Simulation summary

According to RPBE-D3//r²SCAN+rVV10, MoOCl4 adsorbed on amorphous SiO2 with 2.1 OSiMe3 and 2.1 OH per nm² (coverage 0.69 per nm², intact) (remark: not checked against measurements; one small patch, and a learned potential made the glass; the surface is metastable, as it has a lower form) has an adsorption energy E_ads (negative = exothermic) of -0.63 eV. At the rev-vdW-DF2 level, Ir(EtCp)(cod) adsorbed on Ir(211) (cod: 1,5-cyclooctadiene) (remark: this method missed its lab check) shows an E_ads (negative if bound) of -4.35 eV and a formation energy relative to Ir(s), CH₄(g) and H₂(g) of 11.04 eV. According to RPBE-D3//r²SCAN+rVV10, InMe3 adsorbed on bare β-Si3N4(0001) (coverage 0.67 per nm², intact) (remark: not checked against measurements; partly dissociated, with a bond stretched by over 18%; the surface is metastable, as it has a lower form; at best metastable, as a reacted form is lower in r2SCAN+rVV10) has an adsorption energy E_ads (negative = exothermic) of -2.77 eV. According to RPA+rSE@PBEsol//r²SCAN+rVV10, AlMe2Cl adsorbed on fluorinated monoclinic HfO2(-111), with 18.3 F per nm² (coverage 0.76 per nm², intact) (remark: not checked against measurements; counts from the monomer, though the vapour can be largely dimers; the surface is metastable, as it has a lower form; a bond of the surface opens) has an adsorption energy E_ads (negative = exothermic) of -1.40 eV.